Calculations on the Rh(acac)(CO)$_2$ adsorbate on rhodium (111) with an Al precoverage of 11.4 per nm² (1.57 nm² cell, acac: acetylacetonate) with rev-vdW-DF2 (remark: the surface itself rearranges; a bond is so stretched that an adsorbate may be little more than its pieces; it may split as it lands; the layer has a lower arrangement that the search missed; the search may have missed a lower arrangement of the layer) yield a d$_{min}$(Rh–Al), adsorbate Rh to surface Al of 2.46 Å, a d$_{min}$(C–Al), adsorbate C to surface Al of 2.13 Å, a d$_{min}$(O–Al), adsorbate O to surface Al of 1.77 Å, a longest C-C bond length in the adsorbate of 1.53 Å, a d$_{max}$(C-O) within the adsorbate of 1.48 Å and a d$_{max}$(Rh-C) within the adsorbate of 1.92 Å.
With rev-vdW-DF2, we obtain for RhF$_4$* on Al/Rh-terminated RhAl(110) precovered with 7.9 C*/nm² (cell cross-section 1.01 nm^2) (remark: the surface itself rearranges; the layer rearranges into a lower form than its reference; the layer has a lower arrangement that the search missed; may include a further rebuilding of the surface; the layer is metastable) a d$_{min}$(Rh–Al), adsorbate Rh to surface Al of 2.88 Å, a d$_{min}$(Rh_ads-Rh_surf) of 2.88 Å, a d$_{min}$(F–Al), adsorbate F to surface Al of 1.74 Å and a d$_{max}$(Rh-F) within the adsorbate of 2.12 Å.